Calculated properties

formula	space group	functional	ΔEf [eV per atom]
PbGe4SSe4	R3m	r2SCAN meta-GGA	-0.3
Fr2 I2 K2 O1	I4/mmm	r2SCAN meta-GGA	-1.6